[r²SCAN+rVV10] Cd(0001)/Na₂O(111) (antifluorite type): spacing = 2.75 Å
[r²SCAN+rVV10] W(110) on ZrO2(101) (tetragonal zirconia structure): spacing = 1.52 Å